First-principles data

At the ωB97X-D3(BJ) level, gaseous Re(O)H⁻ (quartet, anion of: hydridooxorhenium) shows a distance between Re and O of 1.730 angstrom, a distance between Re and H of 1.712 angstrom and a hydrogen–rhenium–oxygen angle of 123 degrees.
According to LAK + Landauer transport, the L12 Al3Sc(111) / 2 atomic planes of rock-salt TiN(001) / L12 Al3Sc(111) junction (bottom electrode first and aligned with the top one, 3:10:3 matched surface cells, up to 2.3% strain, close-packed rows parallel) (remark: the same calculation in r2SCAN missed its lab check on sharp joins of pure metals; an idealized interface) has a RA product of 3.62 fΩ m², an average probability of electron reflection of 66.2 % and a Landauer conductance per unit area of 0.1830 ×10¹⁵ S/m².
According to r2SCAN+rVV10, one H2 molecule in H-free a-SiO_xC_y with 9 at.% C (cell composition Si42C10O64) (saddle-point configuration at one model cell's migration bottleneck, inside a ring containing 12 Si, 1 C and 11 O, centre 2.84 Å from the nearest atom of the guest-free glass, minimum guest–host distance 2.49 Å (H–O)) (remark: the glass is a bond-switching model) has an atoms-in-molecules (AIM) net molecular charge of 0.00 e, a bond length of the molecule of 0.744 angstrom, a max. atomic displ. (host atoms) of 0.01 angstrom and a glass strain energy of 0.00 eV.
According to r²SCAN, low-density amorphous InGaZnO4 (mass density 5.24 g/cm³) containing an O_i defect (site giving a peroxo group in the 0 state, bound through one O to two In at 2.14 and 2.15 Å and through the other to Zn at 2.04 Å and In at 2.28 Å) (remark: a learned potential made the glass; not checked against measurements, and a related check on crystals missed; a single hole may be bound too weakly; one site in one model; includes a lasting rearrangement of the glass) has an effective correlation energy U of -0.45 eV.
According to r²SCAN, molybdenum interstitial in amorphous hydrogenated silicon, 10 at.% hydrogen (net charge +2, Fermi energy at midgap, cell average over ground-state sites) (remark: not checked against measurements; a learned potential made the glass; charge or spin leaves the guest in some cells; the glass settled further in some cells) has a formation energy in the Mo-rich limit (bulk Mo reference) of 1.04 eV and a solution energy relative to a free Mo atom of -4.58 eV.
At the r2SCAN+rVV10 level, a C atom (in C10H31N5Ta, which has no bond to the surface; bonded to 3 H and N; one of 10 alike) of reacted Ta(NMe2)5 (turned into C10H31N5Ta (with H from the slab, with no bond to the surface)) on Ru(0001) surface with a monolayer of hydrogen adsorbed at fcc hollow sites (adsorption density 0.99 nm⁻²) (remark: other products may be lower) shows a length of the shortest carbon–hydrogen bond of 1.09 angstrom, a longest C–H bond of 1.10 angstrom, a d_C-N of 1.46 angstrom and a z coordinate relative to the highest non-hydrogen atom of the slab without adsorbate of 4.1 angstrom.
At the r²SCAN level, H hopping between interstitial positions in W2C [P-31m, #162] (highest saddle point for diffusion in the (001) plane, H coordinated by 3 W and 1 C) shows a minimum H-W distance of 1.78 angstrom, a minimum H-C distance of 2.25 angstrom, a shortest distance from H to any W site of the undistorted host lattice of 1.56 angstrom and a jump length of H of 1.71 angstrom.
According to HSE06, amorphous In-Ga-Zn oxide (In:Ga:Zn = 2:1:1) (remark: a learned potential made the glass; not checked against measurements) has a mean effective mass of electrons of 0.247 m0.
At the r2SCAN+rVV10 level, Si0.5Ge0.5(100)-(2×1) with Cl-capped dimers (one Cl per dimer atom) and adsorbed TiCl4 (undissociated, 0.82 molecules/nm²) (remark: one random arrangement of the alloy) shows a minimum non-bonding separation of adsorbate Ti from surface Cl of 3.72 angstrom and a largest Δr(Ti–Cl) upon adsorption of 0.006 angstrom.
At the HSE06 on r2SCAN+rVV10 geometries level, polar orthorhombic (Pca21) Hf0.5Zr0.5O2 with Y on 6.25% of the cation sites and compensating vacancies on 1.56% of the O sites (Hf15Zr15Y2O63 SQS (one configuration), (001) film strained biaxially by +2%, collective polarization reversal, anions crossing the cation planes, Pbcm-mediated) shows a calculated Eg (at the transition state) of 4.69 eV.
According to HSE06, a stack of orthorhombic Hf0.5Zr0.5O2(100) on amorphous SiO2 (interface 2) (remark: one small model of the interface; this method missed its lab check) has a valence band offset (VBM of orthorhombic Hf0.5Zr0.5O2 less that of amorphous SiO2) of 0.45 eV and a conduction band offset (CBM of amorphous SiO2 less that of orthorhombic Hf0.5Zr0.5O2) of 1.45 eV.
According to r2SCAN+rVV10, La/W co-doped tetragonal HfO2 (P42/nmc) with 12.5% La and 6.25% W on the cation sites (relaxed lattice parameters and positions (zero stress), one Hf26La4W2O64 SQS, no configurational averaging) (remark: this method missed its lab check; the tetragonal cell is distorted, and is tetragonal only on average) has an energy relative to the polar o-phase (Pca2_1) of -17.0 meV per formula unit.
At the r2SCAN ΔSCF on r2SCAN+rVV10 geometries level, a C atom (in C6H15NSi; bonded to 2 H and C, and to 2 W of the surface) of reacted SiH3(NiPr2) (split into C6H16NSi (on W) and H (on W)) on uncovered (110) face of tungsten (adsorption density 0.88 nm⁻²) (remark: its lab check passed, but had no case like this; other products may be lower) shows a C 1s binding energy (referenced to the Fermi level, calibrated to one measured line) of 283.92 eV.
At the transition-state theory on optB88-vdW//r2SCAN+rVV10 level, the reaction Ru(EtCp)(dmpd) → Ru(dmpd)* + EtCp* (Ru(EtCp)(dmpd) = (2,4-dimethylpentadienyl)(ethylcyclopentadienyl)ruthenium) on bare TiN(100) (1.16 nm² cell, gas at 10 Pa) (remark: r2SCAN+rVV10 missed its lab check on sticking probabilities; a higher saddle may lie on the way; a lower path may exist; crowded by its periodic images; the product can fall back, so it assumes a further step that takes 1 s; with estimated vibrations) shows a common logarithm of the net per-site reaction rate in s⁻¹ at 150 °C, competition from other reactions ignored of -3.4, a common logarithm of the net per-site reaction rate in s⁻¹ at 250 °C, competition from other reactions ignored of -5.2, a common logarithm of the net per-site reaction rate in s⁻¹ at 350 °C, competition from other reactions ignored of -6.5 and a common logarithm of the net per-site reaction rate in s⁻¹ at 450 °C, competition from other reactions ignored of -7.5.
At the one-shot HSE06 on r2SCAN+rVV10 orbitals and geometries level, a free-standing (100) slab of monoclinic (P21/c) Hf0.5Zr0.5O2 with 3 cation layers (interleaved Hf and Zr atomic planes, adsorbate-free) (remark: not checked against measurements; it may have no barrier to the lower form; only metastable; the k-mesh can miss a band edge) shows an ionization potential (IP) at the face with the higher vacuum level of 7.62 eV, an ionization energy (IE) on the side with the lower vacuum energy of 6.47 eV, a χ (face with higher E_vac) of 3.32 eV, an electron affinity (EA) on the lower-vacuum-level side of 2.17 eV and a calculated Eg (counting any surface states) of 4.30 eV.
According to HSE06 on r2SCAN geometries, an O atom (of a hydroxyl; neighbours In at 2.19 Å (which has 6 O), In at 2.23 Å (6 O), In at 2.40 Å (5 O); H at 0.980 Å; 0.98 Å from the defect) at interstitial H (charge +1; as a hydroxyl; nearest metals In at 2.6 Å, In at 2.6 Å, In at 2.9 Å, In at 3.2 Å and Ga at 3.4 Å) in amorphous ternary oxide containing indium and gallium in a mole ratio of 2 to 1 (remark: such values missed their lab check; a learned potential made the glass) has a NQCC C_Q for ¹⁷O of -5.84 MHz and a η (EFG) of 0.51.
According to ωB97X-D3(BJ), gaseous AlH2(NiPr2) (name: (diisopropylamido)dihydridoaluminium) has a net Hirshfeld charge on the Al atom of 0.47 e, a partial charge (Hirshfeld) per terminal H on the central Al of -0.17 e and a Hirshfeld charge on the diisopropylamido ligand of -0.14 e.
At the ωB97M-V//ωB97X-D3(BJ) level, the gas-phase dissociation InH(OEt) → InH + OEt (remark: not checked against measurements; a structure keeps a stray imaginary mode) shows a bond dissociation energy at 0 K of 1.75 eV.
At the r2SCAN on r2SCAN+rVV10 geometries level, an N atom (in Cl2H3HfN2; bonded to 2 H, N and Hf) of the adsorbed product of the step N-HfCl3* + N2H4 → N-HfCl2(NHNH2)* + HCl (earlier: HfCl4 binds at N-H and loses Cl as HCl) on NH2- and NH-covered beta-phase Si3N4(0001) (6.0 and 6.0 per nm², respectively) (adsorption density 0.67 nm⁻²) (remark: the product may have lower forms) shows a Bader charge on N in the ground state of -0.88 e, a N Bader charge (core-hole state, incl. hole charge) of -1.01 e and an adsorbate Bader electron gain in the core-hole state (overstates charge transfer) of 0.22.
According to r2SCAN+rVV10, sphalerite-structure AlN:Cr (41.7 at.% of cations) (relaxed lattice parameters and positions (zero stress), one Al28Cr20N48 SQS, no configurational averaging) (remark: not checked against measurements; an electronic state is unsure; a structure has almost no gap, so the k-mesh may be too coarse) has an energy relative to the wurtzite phase of -8.3 meV per formula unit.
At the optB88-vdW//rev-vdW-DF2 level, SiF2* ⟶ SiF* + F* at the Si-terminated (011) facet of PtSi (lattice constants b < a < c) (remark: not checked against measurements) shows an energy of reaction with all species adsorbed separately of -0.23 eV.
At the r²SCAN level, Ti_Au at the (111) intrinsic stacking fault in Au [Fm-3m, #225] (remark: not checked against measurements) shows a ΔE_seg (site adjacent to the fault plane, nearest position, negative = segregation favored) of 0.083 eV and a ΔE_seg (most favorable site near the fault, negative = segregation favored) of 0.010 eV.
According to transition-state theory on HSE06-D3(BJ)//r2SCAN+rVV10, the reaction Si2H6(g) → SiH3* + SiH3* (dissociative adsorption) at the two atoms of one dimer (bare Si and bare Si) on otherwise H-covered Si0.75Ge0.25(001)-2×1, strained to the lattice of Si (−1.0%) (2.36 nm² cell) (remark: r2SCAN+rVV10 missed its lab check on barriers; one random arrangement of the alloy) has a common logarithm of the rate constant in s⁻¹ for the adsorbed reactant to cross the barrier at 800 °C of 10.1 and a common logarithm of the rate constant in s⁻¹ for the adsorbed reactant to cross the barrier at 1000 °C of 10.5.
At the transition-state theory on optB88-vdW//r2SCAN+rVV10 level, tricarbonyl(trimethylenemethane)ruthenium adsorbed on a full inhibitor layer of 3-hexyne (bound by hexyne + H* → C6H11*; 2.7 per nm²), less one molecule per cell, on OH-terminated amorphous TiO2 (4.1 OH nm⁻²) (cell footprint 1.46 nm²) (remark: not checked against measurements; one patch of a glass that a learned potential made; with estimated vibrations) shows an Ea(molecular desorption, 250 °C) in the Arrhenius rate law of 0.78 eV, a decadic logarithm of the molecular desorption rate constant in s⁻¹ at 150 °C of 8.2, a decadic logarithm of the molecular desorption rate constant in s⁻¹ at 250 °C of 10.0 and a decadic logarithm of the molecular desorption rate constant in s⁻¹ at 350 °C of 11.2.